Relaxed structures from a DFT study of Na on Cd's site at the Cd core of the 30° Shockley partial in CdTe (F-43m)

They can include metastable forms and reference structures, such as a clean host or a free molecule. Learned potentials proposed many of the starting structures, and made any amorphous part.

The defect in the dipole's cell (Cd287NaTe288, charge +1), relaxed in r2SCAN:
576
Lattice="24.8616 -22.7179 1.0841 23.4425 22.7179 -1.3517 0 0 18.5481" pbc="T T T"
Cd 33.169 11.827 -0.658
Cd 17.088 11.788 -0.552
Cd 30.543 8.032 -0.516
Te 22.47 10.845 -0.487
Te 30.506 10.865 -0.543
Cd 25.149 11.797 -0.483
Te 17.122 14.641 -0.548
Te 25.169 14.639 -0.457
Cd 19.814 15.57 -0.472
Cd 27.844 15.598 -0.495
Te 27.877 7.078 -0.448
Cd 22.482 8.001 -0.447
Te 19.89 18.416 -0.393
Te 27.9 18.438 -0.404
Cd 22.58 19.381 -0.36
Cd 27.959 4.244 -0.345
Cd 25.5 0.466 -0.15
Te 30.906 -0.484 -0.115
Cd 33.575 0.503 -0.017
Cd 31.096 -3.319 0.107
Te 36.654 -4.161 0.239
Te 17.763 -8.046 0.342
Cd 36.601 -7.019 0.326
Cd 14.98 -3.345 0.326
Cd 12.399 -7.164 0.613
Cd 39.399 -3.243 0.593
Te 12.363 -4.351 0.726
Te 9.718 -8.067 0.75
Te 39.51 -0.432 0.803
Cd 7.132 -3.318 0.882
Te 47.657 -0.495 0.874
Cd 44.996 0.462 0.908
Te 7.279 -0.475 1.06
Cd 4.625 0.51 1.1
Te 4.891 3.337 1.327
Cd 39.823 4.358 1.335
Cd 7.594 4.277 1.362
Te 7.661 7.119 1.444
Te 39.934 7.17 1.408
Cd 10.368 8.017 1.549
Te 13.128 3.201 1.635
Te 37.236 3.343 1.602
Cd 34.539 8.102 1.64
Cd 13.067 11.827 1.636
Te 15.763 7.071 1.727
Te 34.525 10.922 1.653
Cd 15.776 4.224 1.786
Te 31.896 7.092 1.795
Cd 18.45 8.005 1.818
Te 18.443 10.854 1.773
Te 26.494 10.856 1.834
Cd 21.128 11.791 1.83
Cd 29.167 11.811 1.78
Te 21.158 14.636 1.848
Te 29.171 14.648 1.817
Te 21.24 3.297 1.926
Cd 31.957 4.257 1.898
Te 23.845 7.072 1.877
Cd 26.521 8.018 1.867
Cd 23.84 15.589 1.866
Cd 26.593 19.408 1.927
Te 29.305 3.286 1.978
Cd 23.921 4.233 1.968
Te 23.913 18.433 1.952
Te 18.759 -0.489 2.106
Cd 13.639 0.381 2.121
Cd 21.434 0.466 2.115
Te 26.843 -0.49 2.18
Cd 29.511 0.455 2.171
Te 34.952 -0.447 2.26
Cd 24.407 -18.447 2.442
Te 24.367 -4.254 2.366
Te 32.469 -4.275 2.432
Cd 18.992 -3.314 2.408
Cd 27.044 -3.323 2.362
Te 21.733 -19.424 2.506
Te 24.478 -15.61 2.527
Cd 27.159 -14.657 2.505
Te 27.176 -11.816 2.52
Cd 29.86 -10.88 2.539
Te 21.778 -8.029 2.532
Te 29.842 -8.037 2.488
Cd 24.453 -7.09 2.474
Cd 32.532 -7.12 2.543
Cd 35.123 -3.252 2.462
Cd 19.169 -14.628 2.619
Te 35.246 -11.845 2.617
Cd 21.82 -10.862 2.563
Te 16.355 -4.299 2.607
Te 19.145 -11.802 2.666
Te 37.942 -8.028 2.652
Cd 16.415 -7.124 2.667
Cd 13.77 -10.899 2.849
Cd 40.635 -7.12 2.848
Te 13.756 -8.079 2.911
Te 40.695 -4.264 2.925
Na 37.648 0.667 2.883
Cd 43.407 -3.38 3.015
Cd 41.064 0.458 3
Cd 8.4 -7.112 3.08
Cd 11.092 -3.3 3.064
Te 8.429 -4.281 3.187
Te 43.665 -0.535 3.222
Te 11.163 -0.482 3.261
Te 3.352 -0.469 3.445
Cd 8.56 0.567 3.374
Cd 0.682 0.48 3.476
Te 41.181 3.269 3.587
Te 8.955 3.364 3.685
Cd 38.577 8.091 3.727
Cd 35.908 4.396 3.819
Cd 11.708 4.239 3.862
Te 11.702 7.083 3.892
Te 35.893 7.201 3.953
Cd 14.399 8.002 4.038
Te 14.406 10.862 3.969
Cd 33.172 11.84 3.98
Te 17.214 3.307 4.122
Cd 30.54 8.036 4.108
Te 30.51 10.87 4.093
Cd 17.093 11.794 4.087
Te 17.123 14.648 4.085
Cd 27.851 15.608 4.143
Te 33.315 3.303 4.21
Cd 19.891 4.252 4.237
Te 19.815 7.088 4.151
Te 27.874 7.076 4.186
Cd 22.5 8.018 4.193
Te 22.478 10.859 4.152
Cd 25.157 11.806 4.154
Te 25.176 14.647 4.181
Cd 19.817 15.567 4.17
Te 27.912 18.449 4.237
Te 25.28 3.293 4.299
Cd 27.947 4.24 4.281
Te 19.893 18.415 4.251
Cd 22.581 19.381 4.276
Cd 33.448 0.455 4.427
Te 14.935 -0.509 4.543
Te 22.794 -0.478 4.456
Te 30.814 -0.507 4.534
Cd 17.553 0.506 4.474
Cd 25.468 0.461 4.474
Cd 28.422 -18.439 4.741
Te 20.339 -4.256 4.734
Te 28.404 -4.264 4.694
Cd 23.006 -3.308 4.674
Cd 31.09 -3.339 4.728
Te 25.735 -19.401 4.756
Cd 20.4 -18.452 4.819
Te 28.501 -15.599 4.821
Cd 23.145 -14.658 4.849
Cd 25.828 -10.876 4.837
Te 25.8 -8.036 4.795
Cd 20.425 -7.09 4.848
Cd 28.48 -7.104 4.798
Te 36.596 -4.179 4.82
Te 20.47 -15.619 4.927
Cd 31.194 -14.661 4.857
Te 23.15 -11.821 4.878
Te 31.218 -11.814 4.861
Cd 33.914 -10.893 4.939
Te 33.915 -8.033 4.872
Cd 36.594 -7.049 4.949
Cd 15.029 -3.31 4.925
Cd 17.797 -10.873 4.992
Te 17.761 -8.045 4.986
Te 15.122 -11.807 5.158
Cd 12.414 -7.146 5.239
Cd 39.3 -3.341 5.23
Te 12.412 -4.325 5.329
Te 9.731 -8.053 5.387
Cd 7.143 -3.298 5.518
Te 39.559 -0.451 5.458
Te 47.619 -0.492 5.506
Cd 44.964 0.485 5.56
Te 7.371 -0.46 5.742
Cd 12.473 0.386 5.678
Cd 4.696 0.496 5.781
Cd 39.943 4.323 5.923
Te 4.907 3.332 5.973
Cd 7.61 4.27 6.015
Te 39.924 7.139 6.028
Te 7.669 7.113 6.1
Te 13.021 3.195 6.17
Te 37.229 3.5 6.243
Cd 10.382 7.994 6.237
Cd 34.525 8.104 6.271
Te 34.524 10.923 6.29
Cd 13.063 11.831 6.274
Cd 37.214 0.743 6.386
Cd 15.732 4.123 6.393
Te 15.733 7.001 6.362
Te 31.884 7.099 6.431
Te 18.431 10.831 6.41
Cd 29.171 11.816 6.416
Cd 31.944 4.269 6.488
Te 23.853 7.077 6.516
Cd 18.41 7.975 6.457
Cd 26.528 8.023 6.502
Te 26.498 10.861 6.471
Cd 21.116 11.775 6.469
Te 21.153 14.623 6.488
Te 29.178 14.653 6.454
Cd 23.834 15.581 6.503
Te 21.253 3.299 6.572
Te 29.297 3.295 6.612
Cd 23.929 4.24 6.611
Te 23.905 18.425 6.589
Cd 26.583 19.396 6.563
Te 18.83 -0.498 6.809
Te 26.815 -0.491 6.815
Cd 21.489 0.473 6.791
Cd 29.472 0.47 6.829
Te 34.821 -0.509 6.86
Te 24.361 -4.257 6.997
Cd 27.038 -3.323 6.998
Te 21.719 -19.407 7.136
Cd 24.402 -18.443 7.075
Cd 27.155 -14.652 7.136
Te 29.847 -8.029 7.123
Cd 24.448 -7.095 7.11
Te 32.485 -4.254 7.069
Cd 35.188 -3.362 7.124
Cd 18.99 -3.334 7.055
Te 24.474 -15.606 7.163
Te 27.176 -11.811 7.156
Cd 21.815 -10.867 7.199
Cd 29.861 -10.874 7.171
Te 21.773 -8.032 7.167
Cd 32.535 -7.107 7.174
Cd 19.159 -14.64 7.251
Te 35.25 -11.86 7.27
Te 19.141 -11.814 7.301
Te 37.94 -8.023 7.286
Cd 16.411 -7.103 7.306
Te 16.341 -4.281 7.255
Cd 13.767 -10.886 7.484
Te 13.751 -8.065 7.55
Cd 40.636 -7.119 7.479
Te 40.688 -4.254 7.545
Cd 43.407 -3.356 7.645
Cd 8.407 -7.104 7.717
Cd 11.128 -3.347 7.667
Te 8.445 -4.271 7.82
Te 43.589 -0.505 7.85
Cd 40.97 0.529 7.818
Te 11.397 -0.566 8.05
Te 3.306 -0.478 8.057
Cd 0.646 0.487 8.097
Cd 8.709 0.498 8.093
Te 8.976 3.314 8.337
Te 41.185 3.323 8.252
Cd 38.589 8.079 8.358
Cd 11.742 4.091 8.533
Te 11.721 6.98 8.55
Cd 35.853 4.399 8.584
Te 35.896 7.199 8.579
Te 14.402 10.85 8.601
Cd 33.168 11.829 8.619
Cd 14.388 7.988 8.663
Te 30.505 10.868 8.732
Cd 17.087 11.793 8.717
Te 17.119 14.65 8.717
Te 17.153 3.273 8.761
Te 33.274 3.314 8.838
Te 19.798 7.057 8.779
Te 27.871 7.081 8.828
Cd 22.482 8 8.826
Cd 30.535 8.037 8.752
Te 22.472 10.844 8.788
Cd 25.15 11.796 8.79
Te 25.171 14.638 8.817
Cd 19.814 15.576 8.801
Cd 27.846 15.597 8.779
Te 25.288 3.295 8.94
Cd 19.847 4.212 8.866
Cd 27.952 4.249 8.924
Te 19.885 18.426 8.88
Te 27.902 18.438 8.87
Cd 22.579 19.386 8.911
Te 14.681 -0.603 9.021
Cd 17.367 0.454 9.044
Te 22.827 -0.486 9.118
Cd 25.49 0.467 9.133
Te 30.837 -0.506 9.158
Cd 33.458 0.508 9.164
Te 28.408 -4.259 9.329
Cd 23.016 -3.319 9.314
Te 25.726 -19.398 9.388
Cd 28.414 -18.434 9.369
Te 25.802 -8.032 9.432
Cd 28.484 -7.102 9.436
Te 20.35 -4.263 9.377
Cd 31.095 -3.343 9.375
Cd 20.428 -18.438 9.469
Te 28.491 -15.595 9.454
Cd 23.148 -14.652 9.487
Cd 31.177 -14.647 9.488
Te 23.152 -11.816 9.515
Te 31.213 -11.802 9.496
Cd 25.832 -10.872 9.476
Te 33.911 -8.019 9.508
Cd 20.426 -7.096 9.489
Te 36.616 -4.196 9.488
Te 20.469 -15.607 9.566
Cd 17.795 -10.877 9.625
Cd 33.906 -10.875 9.567
Te 17.761 -8.05 9.616
Cd 36.599 -7.072 9.597
Cd 14.98 -3.346 9.601
Te 15.121 -11.818 9.785
Cd 12.4 -7.164 9.888
Cd 39.327 -3.365 9.877
Te 9.718 -8.066 10.027
Te 12.363 -4.352 10.002
Te 39.586 -0.486 10.149
Te 47.616 -0.487 10.145
Cd 7.134 -3.318 10.156
Cd 44.95 0.472 10.182
Te 7.281 -0.475 10.333
Cd 4.629 0.511 10.372
Te 4.892 3.338 10.601
Cd 7.595 4.278 10.636
Cd 39.943 4.363 10.595
Te 7.662 7.12 10.719
Te 39.924 7.169 10.677
Cd 37.218 0.753 10.85
Cd 10.368 8.017 10.824
Te 13.129 3.201 10.909
Te 37.241 3.509 10.907
Cd 34.535 8.098 10.914
Te 34.526 10.916 10.927
Cd 13.069 11.821 10.912
Te 15.763 7.073 11.001
Te 18.443 10.856 11.042
Cd 15.776 4.225 11.06
Te 31.889 7.102 11.069
Cd 18.45 8.006 11.09
Cd 26.517 8.02 11.144
Te 26.493 10.858 11.11
Cd 21.128 11.792 11.102
Cd 29.165 11.813 11.056
Te 21.158 14.639 11.118
Te 29.171 14.649 11.093
Cd 23.841 15.591 11.137
Te 21.239 3.297 11.201
Cd 23.919 4.234 11.244
Cd 31.936 4.277 11.156
Te 23.843 7.072 11.152
Te 23.913 18.435 11.221
Cd 26.593 19.408 11.199
Te 29.296 3.29 11.252
Te 18.758 -0.49 11.382
Cd 13.641 0.381 11.395
Cd 21.431 0.466 11.394
Te 26.84 -0.49 11.462
Te 34.851 -0.496 11.493
Cd 29.5 0.464 11.471
Te 24.369 -4.254 11.642
Cd 27.047 -3.323 11.641
Cd 24.405 -18.443 11.715
Cd 24.453 -7.091 11.749
Te 32.488 -4.254 11.713
Cd 18.991 -3.315 11.683
Te 21.724 -19.416 11.78
Te 24.474 -15.606 11.801
Cd 27.158 -14.654 11.779
Te 27.178 -11.812 11.794
Cd 21.818 -10.863 11.838
Cd 29.863 -10.874 11.815
Te 21.778 -8.03 11.807
Te 29.849 -8.027 11.763
Cd 32.539 -7.111 11.823
Cd 35.185 -3.358 11.777
Cd 19.167 -14.627 11.896
Te 19.141 -11.803 11.94
Te 35.246 -11.844 11.892
Te 37.945 -8.032 11.931
Cd 16.415 -7.128 11.941
Te 16.354 -4.302 11.881
Cd 13.772 -10.906 12.12
Cd 40.642 -7.128 12.123
Te 13.756 -8.085 12.184
Te 40.698 -4.266 12.196
Cd 43.413 -3.353 12.288
Cd 11.092 -3.3 12.338
Cd 8.399 -7.111 12.356
Te 8.429 -4.28 12.462
Te 11.164 -0.482 12.534
Te 43.599 -0.505 12.488
Cd 40.972 0.518 12.499
Cd 8.562 0.568 12.647
Te 3.349 -0.468 12.712
Cd 0.678 0.482 12.733
Te 41.185 3.321 12.898
Te 8.956 3.365 12.959
Cd 38.588 8.085 13.022
Cd 11.709 4.238 13.136
Te 11.703 7.083 13.166
Te 35.899 7.19 13.22
Te 14.406 10.861 13.247
Cd 35.866 4.385 13.268
Cd 14.399 8.002 13.313
Cd 33.173 11.838 13.255
Te 17.214 3.307 13.396
Te 19.813 7.09 13.424
Cd 30.535 8.039 13.392
Te 22.476 10.86 13.425
Te 30.51 10.871 13.368
Cd 17.095 11.79 13.359
Cd 25.155 11.808 13.43
Te 17.126 14.643 13.358
Cd 19.817 15.573 13.439
Cd 27.85 15.609 13.418
Te 33.28 3.313 13.483
Cd 19.89 4.254 13.512
Te 27.872 7.078 13.462
Cd 22.498 8.02 13.468
Te 25.174 14.649 13.454
Te 19.891 18.42 13.517
Te 27.91 18.45 13.51
Cd 22.581 19.382 13.545
Te 25.28 3.293 13.575
Cd 27.945 4.243 13.564
Te 22.797 -0.476 13.734
Cd 17.552 0.506 13.749
Te 14.935 -0.51 13.818
Te 30.864 -0.501 13.797
Cd 25.472 0.462 13.762
Cd 33.492 0.509 13.827
Cd 23.006 -3.307 13.948
Te 25.734 -19.399 14.026
Cd 28.421 -18.437 14.013
Te 20.34 -4.255 14.008
Te 28.418 -4.255 13.969
Cd 31.106 -3.337 14.026
Cd 20.425 -18.439 14.109
Te 28.501 -15.597 14.093
Cd 23.147 -14.65 14.125
Cd 31.194 -14.659 14.131
Te 31.218 -11.811 14.135
Cd 25.833 -10.87 14.112
Te 25.806 -8.03 14.07
Cd 20.425 -7.09 14.123
Cd 28.487 -7.096 14.076
Te 36.622 -4.187 14.131
Te 20.47 -15.607 14.206
Te 23.154 -11.814 14.153
Cd 33.914 -10.89 14.213
Te 33.917 -8.028 14.151
Cd 36.601 -7.063 14.237
Cd 15.029 -3.311 14.199
Cd 17.797 -10.873 14.269
Te 17.761 -8.046 14.261
Te 15.122 -11.813 14.431
Cd 12.415 -7.148 14.512
Cd 39.336 -3.347 14.524
Te 12.412 -4.327 14.603
Te 9.731 -8.055 14.661
Cd 7.141 -3.297 14.792
Te 39.625 -0.487 14.829
Te 47.63 -0.492 14.765
Cd 44.976 0.482 14.802
Te 7.37 -0.459 15.013
Cd 12.472 0.385 14.951
Cd 4.695 0.497 15.049
Te 4.906 3.333 15.244
Cd 7.609 4.27 15.288
Cd 39.954 4.342 15.262
Te 39.93 7.158 15.324
Te 13.02 3.194 15.444
Te 7.669 7.113 15.373
Cd 10.381 7.994 15.51
Cd 37.267 0.747 15.587
Te 37.25 3.509 15.576
Te 15.732 7 15.637
Cd 34.534 8.099 15.551
Te 34.526 10.918 15.561
Cd 13.061 11.832 15.553
Cd 15.732 4.123 15.667
Te 31.89 7.099 15.704
Cd 18.41 7.975 15.732
Te 18.43 10.83 15.684
Te 26.498 10.862 15.745
Cd 21.114 11.776 15.742
Cd 29.17 11.817 15.692
Te 29.177 14.654 15.728
Te 21.253 3.301 15.846
Cd 31.937 4.271 15.808
Te 23.852 7.079 15.79
Cd 26.528 8.024 15.782
Te 21.151 14.624 15.758
Cd 23.831 15.582 15.777
Cd 26.58 19.396 15.836
Te 29.296 3.285 15.885
Cd 23.93 4.242 15.888
Te 23.902 18.426 15.86
Te 18.83 -0.497 16.083
Te 26.847 -0.484 16.087
Te 34.87 -0.491 16.144
Cd 21.488 0.475 16.066
Cd 29.519 0.458 16.116
Cd 24.403 -18.44 16.348
Te 24.366 -4.252 16.269
Cd 18.99 -3.333 16.329
Cd 27.042 -3.317 16.274
Te 21.725 -19.409 16.42
Te 24.479 -15.603 16.435
Cd 27.159 -14.648 16.41
Te 27.18 -11.807 16.43
Cd 29.865 -10.869 16.447
Te 21.777 -8.026 16.441
Te 29.854 -8.023 16.399
Cd 24.452 -7.089 16.384
Te 32.504 -4.244 16.356
Cd 35.212 -3.349 16.444
Cd 19.167 -14.631 16.539
Te 35.249 -11.861 16.543
Cd 21.82 -10.86 16.476
Cd 32.541 -7.096 16.458
Te 16.341 -4.28 16.529
Te 19.146 -11.806 16.578
Te 37.939 -8.025 16.575
Cd 16.412 -7.102 16.581
Cd 13.768 -10.887 16.76
Te 13.752 -8.066 16.822
Cd 40.641 -7.135 16.76
Te 40.707 -4.282 16.831
Cd 43.41 -3.354 16.921
Cd 11.127 -3.347 16.94
Cd 8.405 -7.104 16.99
Te 8.444 -4.271 17.094
Te 43.671 -0.514 17.117
Cd 41.049 0.492 17.19
Te 11.394 -0.566 17.323
Te 3.312 -0.478 17.327
Cd 0.652 0.488 17.361
Cd 8.706 0.497 17.367
Te 8.974 3.313 17.61
Te 41.192 3.318 17.566
Cd 38.581 8.088 17.657
Cd 11.74 4.09 17.807
Te 11.72 6.979 17.823
Te 35.895 7.198 17.856
Cd 14.386 7.986 17.937
Te 14.402 10.847 17.877
Te 17.153 3.273 18.035
Cd 35.877 4.391 17.956
Te 33.283 3.306 18.119
Cd 19.847 4.213 18.14
Te 19.798 7.058 18.054
Te 25.292 3.295 18.213
Te 14.68 -0.602 18.294
Cd 17.366 0.454 18.318
Te 22.834 -0.483 18.388
Cd 28.415 -18.434 18.642
Te 28.412 -4.253 18.6
Cd 23.017 -3.316 18.586
Te 25.729 -19.397 18.661
Te 28.493 -15.594 18.727
Cd 25.835 -10.868 18.75
Te 25.806 -8.028 18.706
Cd 28.488 -7.094 18.71
Te 20.351 -4.259 18.65
Cd 20.412 -18.441 18.753
Te 20.481 -15.607 18.844
Cd 23.155 -14.65 18.762
Cd 31.179 -14.645 18.761
Te 23.157 -11.813 18.79
Te 31.217 -11.8 18.77
Cd 33.911 -10.868 18.841
Te 33.923 -8.014 18.782
Cd 20.428 -7.093 18.764
Cd 17.796 -10.873 18.903
Te 15.122 -11.808 19.063
